Relaxed structures from a DFT study of the reaction Ga(CH3)3(g) + H* → Ga(CH3)2* + CH4(g) (exchange with a surface group; the two bonds swap partners) at a surface Ge atom on H-covered Ge(110)

They can include metastable forms and reference structures, such as a clean host or a free molecule. Learned potentials proposed many of the starting structures, and made any amorphous part.

A slab (C3GaGe60H33), relaxed in r2SCAN+rVV10 with the first 24 atoms held:
97
Lattice="12.0007 0 0 0 11.3144 0 0 0 27.5" pbc="T T F"
H 0 0.889 6
H 4 0.889 6
H 8.001 0.889 6
H 2 3.354 6
H 6 3.354 6
H 10.001 3.354 6
H 0 6.546 6
H 4 6.546 6
H 8.001 6.546 6
H 2 9.011 6
H 6 9.011 6
H 10.001 9.011 6
Ge 0 0 7.257
Ge 4 0 7.257
Ge 8.001 0 7.257
Ge 2 4.243 7.257
Ge 6 4.243 7.257
Ge 10.001 4.243 7.257
Ge 0 5.657 7.257
Ge 4 5.657 7.257
Ge 8.001 5.657 7.257
Ge 2 9.9 7.257
Ge 6 9.9 7.257
Ge 10.001 9.9 7.257
Ge 0 1.415 9.238
Ge 3.999 1.415 9.238
Ge 8 1.415 9.236
Ge 2 2.827 9.238
Ge 6 2.826 9.233
Ge 10.001 2.827 9.235
Ge 0 7.073 9.234
Ge 3.999 7.073 9.237
Ge 8.001 7.073 9.237
Ge 2 8.486 9.237
Ge 5.999 8.484 9.234
Ge 10.001 8.486 9.237
Ge 0.001 0.002 11.232
Ge 3.998 0.003 11.233
Ge 7.999 0 11.226
Ge 2 4.24 11.233
Ge 6 4.242 11.223
Ge 10.002 4.241 11.227
Ge 0 5.657 11.222
Ge 4 5.656 11.229
Ge 8.001 5.656 11.228
Ge 2 9.899 11.23
Ge 5.998 9.9 11.222
Ge 10 9.901 11.229
Ge 0.002 1.415 13.229
Ge 3.999 1.411 13.234
Ge 8 1.415 13.218
Ge 2.001 2.834 13.235
Ge 5.998 2.828 13.213
Ge 10 2.827 13.22
Ge 4.002 7.077 13.221
Ge 8 7.07 13.222
Ge 11.998 7.069 13.212
Ge 1.997 8.484 13.224
Ge 6.004 8.488 13.213
Ge 10 8.485 13.222
Ge 6.01 4.244 15.194
Ge 1.983 4.267 15.215
Ge 9.995 4.255 15.192
Ge 4.004 5.624 15.185
Ge 7.998 5.643 15.198
Ge 11.983 5.653 15.19
Ge 2.002 9.908 15.201
Ge 6.012 9.91 15.185
Ge 10.002 9.914 15.195
Ge 0.004 11.295 15.199
Ge 4.007 11.287 15.205
Ge 8.004 11.301 15.189
H 7.999 0.881 16.443
H 6.012 3.32 16.422
H 10.002 3.361 16.446
H 4.018 6.569 16.434
H 11.95 6.567 16.424
H 1.997 9 16.446
H 6.036 8.993 16.416
H 9.997 9.019 16.448
H 0.003 0.877 16.452
H 4.009 0.868 16.46
H 1.993 3.367 16.465
H 7.991 6.535 16.454
H 1.377 7.125 18.227
H 4.135 9.016 18.152
H 1.534 5.357 18.268
H 4.554 3.993 18.439
H 5.992 5.034 18.426
Ga 3.853 6.483 18.607
H 5.69 8.317 18.644
C 1.898 6.291 18.698
C 4.613 8.287 18.809
C 4.995 4.902 18.851
H 1.618 6.289 19.757
H 4.425 8.611 19.838
H 5.122 4.742 19.927

A slab (C3GaGe60H33), relaxed in r2SCAN+rVV10 with the first 24 atoms held:
97
Lattice="12.0007 0 0 0 11.3144 0 0 0 27.5" pbc="T T F"
H 0 0.889 6
H 4 0.889 6
H 8.001 0.889 6
H 2 3.354 6
H 6 3.354 6
H 10.001 3.354 6
H 0 6.546 6
H 4 6.546 6
H 8.001 6.546 6
H 2 9.011 6
H 6 9.011 6
H 10.001 9.011 6
Ge 0 0 7.257
Ge 4 0 7.257
Ge 8.001 0 7.257
Ge 2 4.243 7.257
Ge 6 4.243 7.257
Ge 10.001 4.243 7.257
Ge 0 5.657 7.257
Ge 4 5.657 7.257
Ge 8.001 5.657 7.257
Ge 2 9.9 7.257
Ge 6 9.9 7.257
Ge 10.001 9.9 7.257
Ge 0.002 1.415 9.238
Ge 4 1.415 9.237
Ge 8.001 1.415 9.236
Ge 2.001 2.828 9.238
Ge 6.001 2.826 9.232
Ge 10.002 2.826 9.236
Ge 0.001 7.073 9.233
Ge 4 7.073 9.238
Ge 8.002 7.073 9.236
Ge 2.001 8.485 9.237
Ge 6 8.484 9.235
Ge 10.002 8.485 9.236
Ge 0.002 0 11.231
Ge 3.999 0.003 11.231
Ge 2.001 4.241 11.232
Ge 6.002 4.243 11.219
Ge 10.003 4.242 11.227
Ge 0.001 5.658 11.222
Ge 4.001 5.657 11.232
Ge 8.003 5.658 11.228
Ge 2.002 9.898 11.23
Ge 5.999 9.899 11.226
Ge 10.001 9.9 11.227
Ge 8.001 11.313 11.226
Ge 0.002 1.413 13.227
Ge 4.001 1.416 13.227
Ge 8.004 1.413 13.217
Ge 2 2.832 13.23
Ge 6.004 2.827 13.204
Ge 10.002 2.827 13.219
Ge 0 7.072 13.212
Ge 4.004 7.073 13.23
Ge 8.002 7.072 13.222
Ge 2.001 8.485 13.226
Ge 6.004 8.488 13.221
Ge 10.002 8.487 13.221
Ge 6.019 4.237 15.186
Ge 1.979 4.26 15.212
Ge 9.999 4.257 15.19
Ge 4.006 5.606 15.189
Ge 8.001 5.642 15.194
Ge 11.987 5.654 15.187
Ge 2.007 9.916 15.198
Ge 6.008 9.918 15.191
Ge 10.002 9.914 15.195
Ge 0.003 11.296 15.2
Ge 4.007 11.3 15.2
Ge 8.005 11.303 15.191
H 8.004 0.885 16.443
H 6.034 3.305 16.407
H 10.007 3.364 16.445
H 11.96 6.566 16.423
H 2.013 9.013 16.448
H 6.018 9.012 16.433
H 9.997 9.016 16.447
H 0.002 0.879 16.452
H 4.007 0.883 16.453
H 1.976 3.36 16.461
H 4.021 6.531 16.451
H 7.992 6.534 16.451
H 4.116 3.683 18.12
H 1.543 7.293 18.159
H 1.364 5.537 18.351
H 5.995 7.638 18.428
H 4.573 8.698 18.509
H 5.68 4.367 18.607
Ga 3.851 6.212 18.622
C 1.898 6.419 18.708
C 4.604 4.402 18.782
C 5.014 7.775 18.887
H 4.424 4.06 19.807
H 1.623 6.565 19.758
H 5.174 7.901 19.963

A slab (C2GaGe60H29), relaxed in r2SCAN+rVV10 with the first 24 atoms held:
92
Lattice="12.0007 0 0 0 11.3144 0 0 0 27.5" pbc="T T F"
H 0 0.889 6
H 4 0.889 6
H 8.001 0.889 6
H 2 3.354 6
H 6 3.354 6
H 10.001 3.354 6
H 0 6.546 6
H 4 6.546 6
H 8.001 6.546 6
H 2 9.011 6
H 6 9.011 6
H 10.001 9.011 6
Ge 0 0 7.257
Ge 4 0 7.257
Ge 8.001 0 7.257
Ge 2 4.243 7.257
Ge 6 4.243 7.257
Ge 10.001 4.243 7.257
Ge 0 5.657 7.257
Ge 4 5.657 7.257
Ge 8.001 5.657 7.257
Ge 2 9.9 7.257
Ge 6 9.9 7.257
Ge 10.001 9.9 7.257
Ge 0.001 1.416 9.236
Ge 4 1.416 9.234
Ge 7.999 1.416 9.237
Ge 2.001 2.83 9.237
Ge 5.999 2.829 9.236
Ge 10 2.827 9.236
Ge 0 7.073 9.234
Ge 4 7.068 9.246
Ge 8.001 7.074 9.234
Ge 2.002 8.482 9.235
Ge 5.998 8.483 9.235
Ge 10.001 8.485 9.235
Ge 4 0.001 11.224
Ge 1.999 4.244 11.229
Ge 6.002 4.244 11.227
Ge 10 4.243 11.226
Ge 0 5.66 11.225
Ge 8.001 5.66 11.223
Ge 2.002 9.897 11.225
Ge 5.998 9.897 11.225
Ge 10.002 9.9 11.226
Ge 0.002 11.313 11.227
Ge 8 11.311 11.227
Ge 4 5.659 11.251
Ge 0.002 1.415 13.218
Ge 4.002 1.429 13.206
Ge 7.999 1.411 13.219
Ge 1.999 2.835 13.222
Ge 6.006 2.832 13.218
Ge 10 2.823 13.215
Ge -0.001 7.071 13.22
Ge 8.002 7.071 13.217
Ge 2.001 8.483 13.219
Ge 5.999 8.483 13.219
Ge 10.001 8.485 13.218
Ge 4 7.069 13.261
Ge 4 0.004 15.175
Ge 2.028 4.278 15.184
Ge 5.975 4.275 15.178
Ge 10.001 4.253 15.183
Ge 0.003 5.633 15.184
Ge 7.999 5.633 15.181
Ge 2.004 9.932 15.175
Ge 5.995 9.927 15.179
Ge 10.002 9.91 15.193
Ge 8.005 11.298 15.195
Ge 11.996 11.303 15.193
Ge 4.004 5.714 15.301
H 4.002 0.892 16.435
H 11.999 0.882 16.449
H 1.996 3.374 16.437
H 6.008 3.371 16.431
H 10.001 3.359 16.438
H 8.023 6.54 16.426
H 11.973 6.536 16.432
H 2.033 9.043 16.435
H 5.962 9.032 16.438
H 10.005 9.016 16.448
H 8.001 0.878 16.45
Ga 4.026 6.61 17.581
H 1.605 7.432 17.972
H 6.378 7.452 18.17
H 6.275 5.711 18.371
C 5.738 6.647 18.535
C 2.33 6.847 18.533
H 1.895 5.854 18.691
H 2.494 7.308 19.508
H 5.578 6.784 19.605
